Crystal	Space group	Functional	Result
KGeON	Pca2_1, No. 29	r2SCAN+rVV10	volume per atom 15.0 Å³/atom
PbGe7 (110)	P-43m, No. 215	r2SCAN	work function φ 4.42 eV
La3TiO (111)	Pm-3m, No. 221	PBEsol	work function φ 3.31 eV
TcIn32As7P24	P1, No. 1	r2SCAN+rVV10	enthalpy of formation -0.28 eV per atom